Calculated properties

crystal; space group; system; functional; remark; result
ordered CoSn₀.₅Ge₀.₅; P2₁/c, No. 14; (010) facet, slab thickness = 9.4 Å; MS-B86bl; doubtful: it includes the strain energy of another functional's geometry; surface energy 1.59 J m-2
Hf₃NTi; Pm-3m, No. 221; -; DFT-HSE06; -; mean atomic volume 17.6 Å³/atom
AlCu₇; Fm-3m, No. 225; Zn atom occupying an Al lattice site, substituted fraction x = 1/4; PET-OMAD-S (machine-learned potential); -; substitution energy 0.41 eV
Nb2Mo6CN7; P3m1; -; DFT-HSE06; -; density of electronic states g(E) within roughly 0.4 eV on either side of the Fermi level 0.252 states/eV per atom
Hf₂LaPd₉; P4/mmm, No. 123; neutral vacant Pd site (site 3 of 4), supercell size: 24 atoms, reference: pure elements; DFT-r2SCAN; -; defect formation energy 2.37 eV
Al₃As₃In₂P₂; Cm, No. 8; -; DFT (LDA); -; "calculated largest E_g near the Fermi energy 1.051 eV; calculated electronic gap between occupied and empty levels 1.051 eV"
Pb₆S₅Te; P2/m, No. 10; -; DFT-HSE06; -; mean atomic volume 27.8 Å³/atom
S₂Se₂VZr; P2/m, No. 10; -; r²SCAN+D3(BJ)+SOC; -; "density of electronic states g(E) within roughly 0.2 eV on either side of the Fermi level 0.329 states/eV per atom; maximum site-projected spin moment 1.333 Bohr magnetons; largest magnitude of the atomic orbital moment μ_L 0.019 Bohr magnetons"
AlAsGaSb; Pmm2, No. 25; (100) facet, slab thickness = 6.3 Å; DFT-PBEsol; doubtful; E_vac − E_F 4.76 eV
AuGeLa₂; Fm-3m, No. 225; -; DFT-r2SCAN; -; formation enthalpy -0.83 eV per atom
AgCs₂CuO₄; Amm2, No. 38; -; DFT-HSE06; -; mean atomic volume 23.4 Å³/atom
Pd₃Sr₂; C2/c, No. 15; Ta atom occupying a Sr lattice site, substituted fraction x = 1/12; DFT-r2SCAN; -; substitution energy 3.16 eV
Cs2H2SSe; P1; neutral H vacancy (next to 1 S), 36-atom cell; DFT-HSE06; doubtful: differences from other cells or methods may come from unequal k-meshes, smearings or other settings; maximum site-projected spin moment 0.874 Bohr magnetons
AlC₂SiTi₄; P-6m2, No. 187; -; N12; -; calculated band gap E_g 0.00 eV
GeMoPt₂Si₂; Pmc2₁, No. 26; (110) facet, slab thickness = 9.8 Å; DFT-PBEsol; -; surface energy 2.02 J m-2
Ba₅Bi₂OTe; P4/mmm, No. 123; I atom occupying a Te lattice site, substituted fraction x = 1/4; TASK; -; "calculated largest E_g near the Fermi energy 1.506 eV; calculated electronic gap between occupied and empty levels 0.000 eV"
C₆HfTa₅; P-3m1, No. 164; neutral vacant Hf site, 48 atoms per supercell; r²SCAN+SOC; -; density of electronic states g(E) within roughly 0.4 eV on either side of the Fermi level 0.278 states/eV per atom
Al₄Fe₅W; P4/mmm, No. 123; -; PET-OMat-S (machine-learned potential); doubtful: it relaxed to a cell whose proportions differ from the given one's by over 8%; mean atomic volume 12.2 Å³/atom
B2 AlNi; -; Ir atom occupying an Al lattice site, substituted fraction x = 1/16; DFT (LDA); -; density of electronic states g(E) within roughly 0.4 eV on either side of the Fermi level 0.437 states/eV per atom
BiPt₂Y₂; P4/mbm, No. 127; (100) facet, slab thickness = 11.8 Å; AM05; -; density of electronic states g(E) within roughly 0.2 eV on either side of the Fermi level 0.438 states/eV per atom
Hf3Ti5Si8; Pm; neutral Ti-on-Hf antisite (site 1 of 3), 32-atom cell, from the pure elements; BEEF-vdW; doubtful: it includes the strain energy of another functional's geometry; defect formation energy 0.08 eV
Ag₃Hf₃Pt₂; P-62m, No. 189; -; AM05; doubtful: it includes the strain energy of another functional's geometry; formation enthalpy -0.53 eV per atom
Ga₂MgY₂; P4/mbm, No. 127; (100) facet, slab thickness = 14.6 Å; DFT-HSE06; -; E_vac − E_F 3.24 eV
LaOSe₂V; C2/m, No. 12; (010) facet, slab thickness = 5.8 Å; DFT-PBEsol; -; surface energy 0.91 J m-2
HfS₂SnTe₂; P3m1, No. 156; neutral vacant S site (next to 3 Hf), 24 atoms per supercell; r²SCAN+rVV10; -; density of electronic states g(E) within roughly 0.4 eV on either side of the Fermi level 0.350 states/eV per atom
NbPt₂Si₂Ta; Pmn2₁, No. 31; -; OFR2; -; density of electronic states g(E) within roughly 0.4 eV on either side of the Fermi level 0.534 states/eV per atom
BiFS; P6₃mc, No. 186; (11-20) facet, slab thickness = 4.0 Å; DFT-HSE06; -; "mean nearest-neighbor separation 2.226 angstrom; vertical distance between the film's topmost and bottommost nuclei 2.029 angstrom; shortest nearest-neighbor distance 2.077 angstrom"
Ag2AlGaTe4; Pc; -; DFT-HSE06; doubtful: it includes the strain energy of another functional's geometry; ΔH_mix relative to AgAlTe₂ (Pmn21) and AgGaTe₂ (Pmn21) 0.039 meV atom⁻¹
AsHgSbSr₂; Cmc2₁, No. 36; (010) facet, slab thickness = 16.7 Å; BEEF-vdW; -; ionization energy 3.02 eV
Ag₂BeSe₄Si; I-4, No. 82; -; HLE17; doubtful; orientationally averaged effective hole mass (harmonic average) 1.090 m0
Cu₃MgS₂Te₂; C2, No. 5; -; SevenNet-0 (machine-learned potential); -; formation enthalpy -0.36 eV per atom
GaInLaY; P4mm, No. 99; neutral antisite In on the La sublattice, supercell size: 32 atoms, reference: pure elements; DFT-PBEsol; -; defect formation energy 0.58 eV